First-principles data

DFT (r2SCAN) predicts that LaRh2Sn2 (No. 139) has a D(EF) of 0.61 per eV per atom.
DFT (r2SCAN) gives Zr3Cu4Si4 (Immm) a D(EF) of 0.30 per eV per atom.
DFT (r2SCAN) predicts that TiPd8Al2 (C2/m) has a D(EF) of 0.49 per eV per atom.
r2SCAN+rVV10 predicts that Ta4Pd3Se16 (No. 12) has a D(EF) of 0.22 per eV per atom.
DFT (r2SCAN) predicts that HfAl2Si (No. 63) has a D(EF) of 0.29 per eV per atom.
DFT (r2SCAN) gives Mg4NiAg2 (No. 166) a D(EF) of 0.38 per eV per atom.
DFT (r2SCAN) gives GdPdSb (P63mc) a D(EF) of 0.095 per eV per atom.
DFT (r2SCAN) gives LiRuAs (P4/nmm) a D(EF) of 0.31 per eV per atom.
DFT (r2SCAN) predicts that BaRhBN (No. 129) has a D(EF) of 0.52 per eV per atom.
DFT (r2SCAN) predicts that Ti3NiPd3 (No. 12) has a D(EF) of 0.78 per eV per atom.
r2SCAN+rVV10 predicts that RhIrBi6 (No. 2) has a D(EF) of 0.47 per eV per atom.
DFT (r2SCAN) gives La3Cu3Au2 (No. 63) a D(EF) of 0.73 per eV per atom.